Simulation summary

At the r2SCAN-D4//ωB97X-D3(BJ) level, the gas-phase dissociative ionization e⁻ + CrOCl → CrO + Cl⁺ + 2 e⁻ (remark: not checked against measurements) shows a thermochemical threshold energy at 0 K of 17.42 eV.

At the PBE0-D3(BJ)//ωB97X-D3(BJ) level, the gas-phase dissociative ionization e⁻ + AsOI → AsI⁺ + O + 2 e⁻ (remark: not checked against measurements) shows a thermochemical threshold energy at 0 K of 13.26 eV.

At the ωB97M-V//ωB97X-D3(BJ) level, the gas-phase ion-pair formation e⁻ + Hf(CH2Ph)Cl3 → HfCl3⁻ + CH2Ph⁺ + e⁻ (remark: not checked against measurements) shows a thermochemical threshold energy at 0 K of 8.88 eV.

At the PBE0-D3(BJ)//ωB97X-D3(BJ) level, the gas-phase dissociative ionization e⁻ + SnMe(OH) → Sn(OH) + CH3⁺ + 2 e⁻ (remark: not checked against measurements) shows a thermochemical threshold energy at 0 K of 12.40 eV.